formula  space group  system  functional  computed min. direct gap [eV]
ZrSiO₄  Cmmm, No. 65  same cell size and shape as ZrTiO₄  LAK  1.935
MgZnCl4  C2/m  -0.8% biaxial strain in the (100) plane  r²SCAN+D4  5.323
In3GaAl2N6  P3m1  +1.5% biaxial strain in the (10-10) plane, other dimensions held  HSE06@PBE  1.098
As4S3Se3  -  sheet  HSE06@PBE  1.649
AlB₂N₃  Cmc2₁, No. 36  under 8 GPa  GGA-PBE  4.318
HfZrSn2S8  -  sheet  GGA-PBEsol  0.227
TaBiPb₂O₆  R3̄, No. 148  -  GGA-PBEsol  1.939
CuLiBr₂  P4̄m2, No. 115  -0.75% (001) biaxial strain  GW (G0W0@PBE)  3.142